Simulation summary

Compound, System, Theory, Remark, Lattice thermal conductivity κL at 200 K [W/m·K], Lattice thermal conductivity κL at 400 K [W/m·K], Lattice thermal conductivity κL at 600 K [W/m·K]
4H-CSi, "Pd dopant on a Si site, 4H polytype, hexagonal (h) Si site, charge -1, 3 unpaired electrons, no free-carrier scattering, 1e20 defects/cm³, averaged over directions", r²SCAN + T-matrix and Boltzmann transport, this method missed its lab check on dopants that give free carriers; the defect's scattering is probably a little low; leaves out scattering by the defect's spin or reorientation, 246, 125, 87.7